Crystal; Symmetry; Method; Remark; Net magnetic moment [μB per atom]
CaHg2O3; C2/c; r²SCAN+rVV10; -; 0.00
BeMoO3; P21/c; DFT (r2SCAN); -; 0.00
Mn2Fe2Tc2O9; P-3c1, No. 165; DFT (r2SCAN); -; 0.00
ruthenium trioxide; P21/c, No. 14; r²SCAN+rVV10; the magnetic order is undecided; 0.02
Sn2IrO6; P42/mnm, No. 136; r²SCAN+rVV10; the magnetic order is undecided; 0.00
Sc2Fe3Si3; P4/nmm; DFT (r2SCAN); -; 0.68
Sr5CoP4; C2/m, No. 12; DFT (r2SCAN); -; 0.00
BeGeN2; Pna21, No. 33; DFT (r2SCAN); -; 0.00